## trigonal Ga3AlN3P (No. 156), (0001) in-plane biaxial strain of +0.75%
PET-MAD-S 1.6 (machine-learned potential) results
V/N: 13 Å³/atom

## tetragonal GeSb2Te4 (No. 119)
CHGNet 0.3.0 (machine-learned potential) results
V/N: 32 Å³/atom

## hexagonal MnFe2Pd (No. 187), with the lattice vectors of MnFe2Co
PBEsol results
magnetic moment per atom: 0.0 Bohr magnetons per atom

## trigonal In2Al4NSb5 (No. 156)
PBEsol results
a: 4.268 Å
unit-cell edge length c: 21.00 Å
ρ_calc: 4.813 g/cm3
average nearest-neighbor distance ⟨d_NN⟩: 2.516 Å
distance from aluminum to the closest atom in its first coordination shell: 1.849 Å
maximum first-shell bond length around aluminum: 2.679 Å

## monoclinic HfTiW2Si4 (No. 6)
PBEsol results
ρ_calc: 9.870 g/cm3
average nearest-neighbor distance ⟨d_NN⟩: 2.534 Å
a: 4.867 Å
b lattice parameter: 4.010 Å
unit-cell edge length c: 6.090 Å
conventional unit-cell parameter β: 90.86 degrees

## rhombohedral VAlO3 (No. 148), (0001) in-plane biaxial strain of -1.5%
PBEsol results
ε_zz (z normal to the (0001) plane): 1.225 %

## rhombohedral Rb2TeCl3Br3 (No. 160)
LAK results
direction-averaged hole mass m_h (harmonic mean): 1.562 m0

## cubic BaSnO3 (No. 221)
GW (G0W0@PBE) results
theoretical bandgap energy: 1.3 eV
expt.: band gap = 3.1 eV (perovskite)